DFT results

Zr$_2$CdN (Cmcm, No. 63)
functional: PBEsol
ΔH$_f$: -1.11 eV/atom

Sn₄SSeTe₂ (R3̄m)
functional: PBEsol+SOC
remark: doubtful: it includes the strain energy of another functional's geometry
ΔH$_f$: -0.36 eV/atom

Ti$_5$Mo (P4/mmm, No. 123)
functional: HSE06
ΔH$_f$: 0.09 eV/atom

CaPtGa (P6$_3$/mmc, No. 194)
functional: HSE06
remark: doubtful: it includes the strain energy of another functional's geometry
ΔH$_f$: -0.91 eV/atom